First-principles data

formula; symmetry; case; method; remark; substitution energy E_sub [eV]
4H-stannic sulfide; -; Y substitutional on Sn, sublattice concentration 1/8; OFR2; doubtful: it includes the strain energy of another functional's geometry; -2.37
Sn3O4; P21/c; As substituting for O (site 1 of 2), 1 in 16; optB88-vdW; doubtful: it includes the strain energy of another functional's geometry; 4.92
ordered Cd0.2Hg0.8Te; I-4; As substitutional on Te (next to 4 Hg), sublattice concentration 1/15; r2SCAN+rVV10; -; 0.95
α-elemental tin; -; Br at a substitutional site, sublattice concentration 1/32; AM05; doubtful: it includes the strain energy of another functional's geometry; 0.81
ScRhCu4; F-43m; Hf substituting for Sc, 1 in 4; WC; -; -0.04
ordered Cs0.4Li0.6At; C2/m; Pb substitutional on Li (6-fold site), sublattice concentration 1/9; r2SCAN; -; 2.45
YNi4Zn8; C2/m; Pd substitutional on Ni, sublattice concentration 1/8; HSE06; -; -0.80
Sn2Si5; C2/m; B substitutional on Si (site 2 of 5), sublattice concentration 1/30; SevenNet-0 (machine-learned potential); -; 1.12